Computed values

We ran PET-OMat-S (machine-learned potential) on the Ba-Pt compound BaPt3 (R-3m) and found that its formation energy from the elements is -0.6 eV per atom.

When titanium tungsten molybdenum carbide (Ti6WMoC4) (R3m) is calculated with DFT (r2SCAN), the formation energy from the elements is -0.6 eV per atom.